DFT results

transition state of the gas-phase insertion Ti(N(CH3)2)2Cl2 + SiF2 → Ti(N(CH3)2)2(SiClF2)Cl, on the singlet potential energy surface by ωB97X-D3(BJ) -> Ti-Cl distance (breaking bond) 2.38 Å, Ti-Cl Mayer bond order (breaking bond) 0.72, Ti-Si distance (forming bond) 2.80 Å, Ti-Si Mayer bond order (forming bond) 0.47, Si-Cl distance (forming bond) 2.53 Å, Si-Cl Mayer bond order (forming bond) 0.43